gas-phase reaction ZnMe(OH) → Zn(OH) + Me by a collision-limit estimate on ωB97M(2)//PBE0-D3(BJ) (remark: not checked against measurements) -> maximum possible log10 k∞ at 200 °C, k∞ in s⁻¹ -18.2, maximum possible log10 k∞ at 300 °C, k∞ in s⁻¹ -12.0, maximum possible log10 k∞ at 400 °C, k∞ in s⁻¹ -7.6
CH3CH2CH2(ads) → CH3CHCH2(ads) + H(ads) on Si-terminated NiSi2(111) by optB88-vdW//rev-vdW-DF2 (remark: the same calculation in rev-vdW-DF2 missed its lab check) -> forward barrier Ea,fwd, referenced to the adsorbed reactant 1.54 eV
amorphous ternary oxide containing indium and zinc in a mole ratio of 1 to 3, O atom (neighbours In at 2.11 Å (which has 5 O), Zn at 2.12 Å (4 O), In at 2.17 Å (5 O), In at 2.20 Å (6 O); 2.89 Å from the defect) at an O vacancy (charge +1; the missing O was bonded to 2 In and 2 Zn; nearest metals In at 2.0 Å, Zn at 2.4 Å, In at 2.5 Å, Zn at 2.7 Å and Zn at 2.8 Å) by LAK on r2SCAN geometries (remark: not checked against measurements; a learned potential made the glass; it may ionize in a larger cell; this form is never the stable one in HSE06) -> ¹⁷O a_iso -65.4 MHz, ¹⁷O hyperfine principal value (smallest in magnitude) -55.7 MHz, intermediate-magnitude principal value of the ¹⁷O hyperfine tensor -55.9 MHz, principal ¹⁷O HFCC (largest in magnitude) -84.7 MHz
Mo3S3Br in R-3, crystal structure from r2SCAN by HSE -> ballistic conductance per unit area across the (0001) plane 0.138 ×10¹⁵ S/m², ballistic conductance per unit area across the (10-10) plane 0.193 ×10¹⁵ S/m², ballistic conductance per unit area across the (11-20) plane 0.192 ×10¹⁵ S/m², ballistic conductance per unit area across the (10-11) plane 0.171 ×10¹⁵ S/m²